Simulation summary

* Zr2TiCo3Cu6 (Cmcm): MS-PBEl (remark: doubtful: it includes the strain energy of another functional's geometry) formation energy -0.15 eV/atom
* NiAs-type IrSb: RPA@r2SCAN formation energy -0.24 eV/atom
* TiNb3C4 (Pmm2): r2SCAN meta-GGA formation energy -0.38 eV/atom
* Li4FeAs2 (Immm): HSE06 hybrid DFT (remark: doubtful: it includes the strain energy of another functional's geometry) formation energy -0.35 eV/atom